Computed values

compound; case; theory; remark; interfacial O–Ti contact density (O in the film, Ti in the electrode) [per nm²]; shortest contact distance between film O and electrode Ti atoms [angstrom]; average length of interfacial contacts between O atoms of the film and Ti atoms of the electrode [angstrom]; interfacial K–Ti contact density (K in the film, Ti in the electrode) [per nm²]; shortest contact distance between film K and electrode Ti atoms [angstrom]; average length of interfacial contacts between K atoms of the film and Ti atoms of the electrode [angstrom]
a shorted capacitor of tetragonal (P4mm) KNbO3 (001) between TiN(001) electrodes; 16 cation planes thick, ending in NbO2 below and KO above, rock-salt TiN strained to fit the film, started as one domain, polarized toward the top interface, polarity named as it started, at the interface that the polarization points toward; r²SCAN+rVV10; "not checked against measurements; the electrode is strained by up to 6.0%; the film split into two opposed domains, so its polarization and field are only means"; 6.3; 1.76; 1.76; 31.7; 3.04; 3.44